Calculated properties

PtCuZn4 (C2/m) by PET-OMat-S (machine-learned potential) → shear modulus (Hill average) 26.87 GPa, Young's modulus (Hill average) 74.81 GPa, Poisson's ratio (Hill average) 0.392, longitudinal speed of sound in a polycrystal 3.858 km/s, transverse speed of sound in a polycrystal 1.625 km/s, elastic Debye temperature 226.2 K
In2La3Zn (P4/mmm, no. 123) by PBEsol → density of states within about 0.4 eV of the Fermi level 0.844 states/eV per atom
InGa5AlAs7 (R3m) by r²SCAN → lattice constant a 4.052 Å, lattice constant c 69.58 Å, density 5.110 g/cm³, mean distance to the nearest neighbour 2.462 Å
fluorite-type Ga2Pt (Fm-3m, no. 225), +2% axial strain in the [001] direction by PBEsol (remark: without LO-TO splitting) → highest zone-center phonon 173 cm⁻¹
PdPtTa2 (Cmmm, no. 65), +1.5% biaxial strain parallel to (001) by HSE06 → lowest optical phonon at the zone centre (negative if imaginary) 53.32 cm⁻¹
CoHf4Pt (P4/mmm, no. 123) by PBEsol → formation energy -0.5 eV per atom
Ga4InSb3Te3 (Pmm2, no. 25) by optB88-vdW (remark: doubtful: it includes the strain energy of another functional's geometry) → energy of mixing from Ga5Sb3Te3 and In5Sb3Te3 in the Pmm2 structure 13.74 meV/atom
BInN2 (P-4m2, no. 115) by PBEsol (remark: doubtful: the cell and its end members may not have kept one structure) → energy of mixing from BN and InN in the F-43m structure 592.0 meV/atom
AlNbPt (F-43m, no. 216) by LDA (remark: doubtful: it includes the strain energy of another functional's geometry) → formation energy -0.7 eV per atom
NaK2I3 (I4/mmm) by LDA → elastic constant C13 5.18 GPa, elastic constant C33 47.97 GPa, elastic constant C44 3.79 GPa, Poisson's ratio (Hill average) 0.315, longitudinal speed of sound in a polycrystal 2.856 km/s, transverse speed of sound in a polycrystal 1.485 km/s
Pb3Si5 (I-42m) by vdW-DF3-opt2 → volume 27 Å³ per atom
AuPd4In (P3m1), on the lattice of AuAg4In by HSE06 → calculated band gap 0.0 eV
TiCoNiAl (Pmmm) by r²SCAN → volume 12 Å³ per atom
IrRu2 (Immm, no. 71) by r2SCAN-L → volume 14 Å³ per atom
Ag4Cd2SSe7Si2 (Pm, no. 6) by AM05 → hole mass (harmonic mean over directions) 0.412 m_e
IrCuAl2 (Cmme) by r2SCAN+rVV10 (remark: doubtful: it includes the strain energy of another functional's geometry) → formation energy -0.7 eV per atom